Computed values

Mn₃Si₃B₂O₁₂ (space group Ia3̄d, cubic)
functional: r2SCAN+U
volume: 9 Å³ per atom